Calculations on HgZn₄S₃Se₂ (Imm2, #44) (-1.2% biaxial strain in the (100) plane) with HSE06 yield a cell volume per atom of 22.0 A^3/atom. Calculations on ScTiRuIn (P4mm) with HSE06 yield a cell volume per atom of 17.8 A^3/atom. With PBEsol+D3(BJ), we obtain for CuAgAl2S2Te2 (P1) (P1 order with 58% unlike pairs) (remark: doubtful: it includes the strain energy of another functional's geometry) a formation energy per atom of -0.45 eV per atom. With r2SCAN, we obtain for iron disilicide (Cmce, #64) (-3% biaxial strain in the (010) plane, other dimensions held) (remark: doubtful: two programs disagree under PBEsol) an effective mass of electrons of 4.48 m₀.